Ba3Si6O9N4 [P3]; DFT (r2SCAN); formation energy per atom: -2.64 eV per atom
Sn5AuSe4(114) surface [I4/mmm]; r²SCAN+rVV10; surface energy per unit area: 0.38 J m⁻²
GaCo4Nd [P6/mmm]; DFT (r2SCAN) (remark: 4f levels left out); calculated band-gap energy: 0.00 eV
LiInO2 [I41/amd]; the study of doping limits (r²SCAN, against HSE06's band edges); n-type Fermi-level pinning position below the conduction band edge: -0.03 eV; lowest Fermi level attainable by p-type doping, referenced to the VBM: 1.29 eV; min(n-type doping limit below CBM, p-type doping limit above VBM): -0.03 eV
nordenskiöldine (CaSnB2O6); a search for surface states (r²SCAN) (remark: may differ on a face or cut of like energy); calculated extent of unoccupied surface states into the band gap: 0.23 eV; calculated extent of occupied surface states into the band gap: 0.33 eV; calculated total in-gap energy width of surface states: 0.56 eV
CaFe2O4-type Ru2NaO4(001) surface; DFT (r2SCAN); work function Φ: 4.22 eV
Ge3Te4 [P212121]; r²SCAN+rVV10; shear elastic modulus: 13 GPa; elastic modulus (E): 35 GPa
V4SrO9 [P4/n]; r²SCAN+U; compression modulus: 55 GPa